compound, space group, system, method, mean density of states in a window of roughly ±0.2 eV centred on EF [states/eV per atom]
SnHfSe2Te2, P3m1, 1.5 GPa, rev-vdW-DF2, 0.287